Calculated properties

Formula  Symmetry  System  Theory  Remark  Formation energy E_f [eV]
Co8NiB2Si4  I-42m  neutral B vacancy, 30-atom cell, from the pure elements  PBEsol  -  2.14
Ca2AuGa  No. 123  neutral Ga monovacancy (V_{Ga}), 32-atom supercell, elemental reference states  SCAN+rVV10  doubtful: it includes the strain energy of another functional's geometry  1.10
BaSrZn2  R3m  neutral Ba-on-Sr antisite, 28-atom cell, from the pure elements  PBEsol  -  0.00
PtPd3Se8  No. 12  neutral Se interstitial (Se_{i}), 36-atom supercell, elemental reference states  rVV10  doubtful: the cell, or its vacuum, may be too small for this result  1.68
In2Ga2S3Se3  C2  neutral Se vacancy (site 1 of 2), 30-atom cell, from the pure elements  r2SCAN  -  2.54
LaY2Cu2Al7  No. 12  neutral La antisite on the Al site (La_{Al}) (6-fold site), 36-atom supercell, elemental reference states  PBEsol  -  2.93
Mg3Pt12Ge  P4/mmm  neutral Mg-on-Pt antisite (site 3 of 5), 32-atom cell, from the pure elements  PET-OMAD-S (machine-learned potential)  -  -0.56
Ta3In2Se6  No. 5  neutral In antisite on the Ta site (In_{Ta}) (site 2 of 2), 33-atom supercell, elemental reference states  BEEF-vdW  doubtful: it includes the strain energy of another functional's geometry  3.01
Sr2Pd4PAs3  P-4m2  neutral Pd-on-As antisite (4-fold site), 40-atom cell, from the pure elements  HSE06  doubtful: it includes the strain energy of another functional's geometry  0.86
Zr3IrN  No. 63  neutral Zr monovacancy (V_{Zr}) (15-fold site), 30-atom supercell, elemental reference states  HSE06  doubtful: it includes the strain energy of another functional's geometry  4.41
HfGeSi2O8  Immm  neutral Si-on-Hf antisite, 48-atom cell, from the pure elements  r2SCAN  doubtful  1.91
ordered Cd0.125Zn0.875Se0.25Te0.75  No. 25  neutral Zn monovacancy (V_{Zn}) (site 2 of 5), 32-atom supercell, elemental reference states  HSE06  doubtful: it includes the strain energy of another functional's geometry  3.17
GeSe2  I-42d  neutral Se-on-Ge antisite, 30-atom cell, Ge-rich  PET-OMat-S (machine-learned potential)  -  2.51
Y2Pd6B  No. 123  neutral Pd monovacancy (V_{Pd}) (14-fold site), 36-atom supercell, elemental reference states  r2SCAN  -  0.92
CaMgGe  No. 157  neutral Ge monovacancy (V_{Ge}) (next to 3 Ca and 6 Mg), 27-atom supercell, elemental reference states  PBEsol  -  2.67
LaFe4Al8  I4/mmm  neutral Fe vacancy, 26-atom cell, from the pure elements  PBEsol  -  1.98